First-principles data

## SnTiCa2Ge2O10 (No. 2)
r2SCAN meta-GGA results
net spin moment: 0.00 μB per atom

## ZrNI (R-3m)
r²SCAN+rVV10 results
average volume per atom: 21.1 Å³ per atom

## MnSrSeO6 (No. 149)
the RPA on the spins' coupling (on r²SCAN+U's orbitals) results
RPA ferromagnetic stabilization energy: -9 meV per magnetic atom

## Rb2Te2 (P-62m), (10-11) surface
r²SCAN+rVV10 results
surface energy: 0.26 J m⁻²

## ZrS (P4/nmm), (001) surface
r2SCAN meta-GGA results
E_vac − E_F: 3.35 eV

## Ni2MgO3 (No. 139)
r2SCAN meta-GGA results
formation enthalpy: -1.78 eV atom⁻¹

## InMg2 (No. 189), (11-20) surface plane
r2SCAN meta-GGA results
surface energy: 0.73 J m⁻²

## CALYO (CaYAlO4) (No. 39)
r2SCAN meta-GGA results
ρ_calc: 4.65 g/cc
E_coh: 6.53 eV atom⁻¹

## Ba8Sb4O17 (Cm)
HSE06 hybrid DFT results
theoretical band gap: 3.08 eV

## GaAl4Sb5 (Imm2)
the RPA on a reaction (on r²SCAN's orbitals) results
ΔE_rxn (RPA) for Sb(s) release: 0.44 eV per Sb atom

## lithium hexafluorostannate (Li2SnF6) (No. 162)
the RPA on formation and cohesion (on r²SCAN's orbitals) results
remark: from white Sn
formation energy E_f at the RPA level: -2.94 eV atom⁻¹

## CrRh4 (I4/m)
r2SCAN meta-GGA results
net spin moment: 0.35 μB per atom